We ran r2SCAN+rVV10 on the reaction O-H* + HfCp(OMe)3 → O-Hf(OMe)3* + CpH (HfCp(OMe)3 = (cyclopentadienyl)trimethoxohafnium) at a full inhibitor layer of (dimethylamino)trimethylsilane (bound by SiMe3(NMe2) + H* → SiC3H9* + C2H7N; 2.5 per nm²) on amorphous HfO2 with 6.7 OH/nm² (1.19 nm² of surface per supercell) (remark: one patch of a glass that a learned potential made) and found that its Bader partial charge on the reacting O atom in the transition-state structure is -1.33 e, its Bader partial charge on the reacting H atom in the transition-state structure is 0.33 e, its Bader partial charge on the reacting Hf atom in the transition-state structure is 2.58 e and its Bader partial charge on the reacting C atom in the transition-state structure is -0.26 e.